Computed values

compound & case & theory & remark & equilibrium trap charge state with E_F at E_v of a-In2O3 [e] & q(E_F = E_CBM), a-In2O3 [e] \\
\hline
Cu on In's site near the interface of amorphous HfO2 on amorphous In2O3 & 3.2 Å into the amorphous In2O3 from interface 1 & HISS & one site in one model; shallow levels aren't counted; includes a wider rearrangement of the stack & 4 & -1 \\